Computed values

## model Ru native oxide: disordered RuO2 overlayer on Ru(0001), 3.8 OH per nm², aniline adsorbed, surface cell area 1.57 nm²
r2SCAN+rVV10 results
remark: one patch of a glass that a learned potential made
shortest N–Ru distance between the molecule and the surface (N in the molecule, Ru in the surface): 2.12 Å
shortest H–O distance between the molecule and the surface (H in the molecule, O in the surface): 1.83 Å
Δd_max(N–C)/d_0 upon adsorption: 3 %
net Bader charge on the adsorbed molecule: 0.29 e

## bare (0001) face of ruthenium, (cyclopentadienyl)tris(dimethylamido)hafnium adsorbed on a full inhibitor layer of trichloro(propyl)silane (bound by Si(nPr)Cl3 → SiC3H7Cl* + 2 Cl*; 1.3 per nm²), less one molecule per cell,, surface cell area 1.57 nm²
r2SCAN+rVV10 results
remark: the inhibitors move aside, over an unknown barrier
shortest N–Ru distance between the molecule and the surface (N in the molecule, Ru in the surface): 2.19 Å
shortest Hf–Ru distance between the molecule and the surface (Hf in the molecule, Ru in the surface): 3.00 Å
z(Hf, precursor) − z(top heavy atom, undisturbed layer): -0.8 Å
net Bader charge on the adsorbed molecule: 0.14 e